Computed values

Boltzmann equation in PET-MAD, on a structure that the potential relaxed and DFT didn't gives Co₉Y₂Ag₃O₁₈ [C2/m] (temperature: 300) an off-diagonal fraction κOD/κL at room temperature (phonon Boltzmann transport, MLFF) of 2 %, a τ_4ph⁻¹/τ_tot⁻¹ for heat-carrying phonons at room temperature (machine-learned potential, Boltzmann equation) of 4 % and a cutoff MFP giving half of the total lattice thermal conductivity at room temperature by the BTE with a machine-learned force field of 34.5 nm.
Boltzmann equation in PET-MAD, on a structure that the potential relaxed and DFT didn't gives BaSb₂O₆ [P3̄1m] (temperature: 300) an off-diagonal fraction κOD/κL at room temperature (phonon Boltzmann transport, MLFF) of 3 %, a τ_4ph⁻¹/τ_tot⁻¹ for heat-carrying phonons at room temperature (machine-learned potential, Boltzmann equation) of 7 % and a cutoff MFP giving half of the total lattice thermal conductivity at room temperature by the BTE with a machine-learned force field of 21.7 nm.
Boltzmann equation in PET-MAD, on a structure that the potential relaxed and DFT didn't gives scheelite-type BiLiF₄ (temperature: 300) an off-diagonal fraction κOD/κL at room temperature (phonon Boltzmann transport, MLFF) of 25 %, a τ_4ph⁻¹/τ_tot⁻¹ for heat-carrying phonons at room temperature (machine-learned potential, Boltzmann equation) of 11 % and a cutoff MFP giving half of the total lattice thermal conductivity at room temperature by the BTE with a machine-learned force field of 15.9 nm.
Boltzmann equation in PET-MAD, on a structure that the potential relaxed and DFT didn't gives LaKS₂ [P6₃/mmc] (temperature: 300) an off-diagonal fraction κOD/κL at room temperature (phonon Boltzmann transport, MLFF) of 2 %, a τ_4ph⁻¹/τ_tot⁻¹ for heat-carrying phonons at room temperature (machine-learned potential, Boltzmann equation) of 7 % and a cutoff MFP giving half of the total lattice thermal conductivity at room temperature by the BTE with a machine-learned force field of 22.5 nm.
Boltzmann equation in PET-MAD, on a structure that the potential relaxed and DFT didn't predicts that MoIn₆O₁₂ [R3̄] (temperature: 300) has an off-diagonal fraction κOD/κL at room temperature (phonon Boltzmann transport, MLFF) of 40 %, a τ_4ph⁻¹/τ_tot⁻¹ for heat-carrying phonons at room temperature (machine-learned potential, Boltzmann equation) of 8 % and a cutoff MFP giving half of the total lattice thermal conductivity at room temperature by the BTE with a machine-learned force field of 6.9 nm.
Boltzmann equation in PET-MAD, on a structure that the potential relaxed and DFT didn't gives TiAl₂MgO₆ [R3] (temperature: 300) an off-diagonal fraction κOD/κL at room temperature (phonon Boltzmann transport, MLFF) of 4 %, a τ_4ph⁻¹/τ_tot⁻¹ for heat-carrying phonons at room temperature (machine-learned potential, Boltzmann equation) of 3 % and a cutoff MFP giving half of the total lattice thermal conductivity at room temperature by the BTE with a machine-learned force field of 33.9 nm.
Boltzmann equation in PET-MAD, on a structure that the potential relaxed and DFT didn't gives RhAlO₃ [R3c] (temperature: 300, grain: 20) an off-diagonal fraction κOD/κL at room temperature (phonon Boltzmann transport, MLFF) of 1 %, a τ_4ph⁻¹/τ_tot⁻¹ for heat-carrying phonons at room temperature (machine-learned potential, Boltzmann equation) of 3 %, a cutoff MFP giving half of the total lattice thermal conductivity at room temperature by the BTE with a machine-learned force field of 92.8 nm and an average lattice thermal conductivity at room temperature for a grain size of 20 nm (BTE, machine-learning potential) of 8.5 W/mK.
Boltzmann equation in PET-MAD, on a structure that the potential relaxed and DFT didn't predicts that Pd₃K₂Te₄ [Fddd] (temperature: 300) has an off-diagonal fraction κOD/κL at room temperature (phonon Boltzmann transport, MLFF) of 24 %, a τ_4ph⁻¹/τ_tot⁻¹ for heat-carrying phonons at room temperature (machine-learned potential, Boltzmann equation) of 17 % and a cutoff MFP giving half of the total lattice thermal conductivity at room temperature by the BTE with a machine-learned force field of 4.0 nm.